Computed values

When rhombohedral InAlO3 (R3c) is calculated with HSE, the calculated minimum direct energy gap is 4.101 eV.

When trigonal CsSbP2O8 (P-3) (uniaxial [0001] strain of +1.6%) is calculated with GW (G0W0@PBE), the calculated band gap is 6.03 eV.

We ran GGA-PBEsol on alpha-TeO2 (P41212) (-2.4% uniaxial strain along [110]) (remark: doubtful) and found that its hole effective mass (harmonic mean over directions) is 1.921 m0.

When cubic FeCoNi2 (F-43m) is calculated with PET-OMat-S (machine-learned potential), the elastic stiffness constant C11 is 169.8 GPa, the elastic stiffness constant C12 is 192.8 GPa and the elastic stiffness constant C44 is 146.5 GPa.